DFT results

We ran PBE+U on Na2LiCu3Cl6 [P31m] and found that its energy of mixing from LiCuCl2 and NaCuCl2 in the P3m1 structure is -4.217 meV/atom.